Computed values

Task: estimate the r²SCAN result for t-phase HfO2 (P42/nmc) doped with 12.5% Nb (cation-site basis) and 6.25% N (anion-site basis) (no applied stress, one SQS realization with cell contents Hf28Nb4O60N4) (remark: not checked against measurements; the tetragonal cell is distorted, and is tetragonal only on average).
Answer: mean optical permittivity 5.09

Q: What does ωB97M-V/SMD//B3LYP-D4 with 12 explicit outer waters and a learned potential's vibrations give for the aqueous conversion of [Ru(NH2OH)(OH)(H2O)4]²⁺ (octahedral, doublet, ligand bound by 1 amine N, protonated at O on N) to [Ru(NH2OH)(OH)(H2O)4]²⁺ (octahedral, doublet, ligand bound by 1 O on N, protonated at amine N) (ligand, in any protonation state: hydroxylamine) (remark: not checked against measurements; unsure by about 10 kJ/mol; a structure keeps a stray imaginary mode)?
A: The standard Gibbs energy change at 25 °C is 7.0 kJ/mol.

Q: What does HSE give for tetragonal Zr2Ag (I4/mmm) (r2SCAN lattice parameters and atomic positions)?
A: The product ρλ of resistivity and mean free path (constant mean free path, along a) is 19.7 ×10⁻¹⁶ Ω m², the product ρλ of resistivity and mean free path (constant mean free path, along c) is 19.9 ×10⁻¹⁶ Ω m² and the product ρλ of resistivity and mean free path (constant mean free path, from the conductivity's mean over directions) is 19.8 ×10⁻¹⁶ Ω m².

Q: What does RPBE-D3//r²SCAN+rVV10 give for dicobalt hexacarbonyl tert-butylacetylene adsorbed on bare monoclinic ZrO2(-111) (coverage 0.75 per nm², reacted: 2 of its O on 1 Zr, 1 of its Co on 1 O, rearranged, and in the adsorbate 1 Co-C bond opened and 1 C-C and 1 Co-C bonds formed) (remark: not checked against measurements; other products may be lower)?
A: The reactive adsorption energy from the gas (negative if exothermic) is -1.21 eV.

Q: What does PBE0-D3(BJ)//ωB97X-D3(BJ) give for the gas-phase dissociation AlMe2(PH3) → AlMe(PH3) + CH3 (remark: not checked against measurements)?
A: The bond dissociation energy at 0 K is 2.30 eV.

Task: estimate the r²SCAN+rVV10 result for the BCl2 adsorption complex on clean Cu(111) (molecular adsorption, coverage 1.14 nm⁻²) (remark: a lower site may have been missed).
Answer: deformation energy of the surface 0.03 eV, deformation energy of the adsorbate 0.24 eV, interaction energy of the deformed adsorbate and surface -2.83 eV, nonlocal dispersion term of the adsorption energy -0.33 eV, zero-point energy change on adsorption 0.02 eV and highest harmonic wavenumber of the adsorbate 705 cm-1

Q: What does LDA on r²SCAN+rVV10 geometries give for a slab model of the orthorhombic Pca21 Hf0.5Zr0.5O2 (010) surface (free-standing, 2 cation layers) (polarized along c, alternating planes of hafnium and zirconium, 2 oxygen per 27 Å² of each face exchanged for 2 fluorine apiece) (remark: not checked against measurements; it may have no barrier to the lower form; only metastable)?
A: The surface energy (mean of both faces, relative to the crystal and free HF and H2O at 0 K) is -0.95 J/m2, the energy relative to the bulk monoclinic (P21/c) phase and free HF and H2O at 0 K is -746.3 meV per cation and the magnitude of the difference between its faces' vacuum levels is 0.00 eV.

Q: What does GGA-PBEsol give for orthorhombic YPd2Si (Pnma) (r2SCAN-relaxed structure, c < b < a)?
A: The mean Fermi velocity is 3.36 ×10⁵ m/s.

Q: What does r²SCAN+rVV10 give for diethyl sulfide adsorbed on amorphous SiO2 with 4.1 OH/nm² (supercell area of 1.45 nm²) (remark: one patch of a glass that a learned potential made; the slab has a lower form)?
A: The change in the cell's dipole moment on adsorption (positive if its positive end points outward) is 0.08 e Å, the zero-point correction to the adsorption energy is 0.03 eV and the harmonic entropy of adsorption (250 °C, 1 bar) is -150 J/(mol K).

Task: estimate the HSE06 on r²SCAN geometries result for a Zn atom (bonded to 4 O at 1.94 to 2.11 Å) in amorphous InGaZnO4 of low density (4.75 g/cm³) (defect-free, quenched sample 6) (remark: such values missed their lab check; a learned potential made the glass; the sign means little, as η is near 1).
Answer: quadrupole coupling C_Q of ⁶⁷Zn -22.4 MHz

Task: estimate the r²SCAN+rVV10 result for a free-standing (112) film of 5 cation layers cut from tetragonal (P42/nmc) HfO2 (indexed on a 3.6 × 3.6 × 5.2 Å cell, bare, held to its symmetry) (remark: not checked against measurements; keeps its phase only while its symmetry is held).
Answer: mean bond length of O bound to 3 cations (at the surface) 2.18 Å and mean Bader charge of O bound to 3 cations (at the surface) -1.31 e

Task: estimate the ωB97M-V//ωB97X-D3(BJ) result for gaseous Se(iPr)2 (name: diisopropylselenium) (remark: not checked against measurements; spin-contaminated; the ion is at best metastable).
Answer: anion vertical detachment energy (the anion is in loosely held pieces) 1.99 eV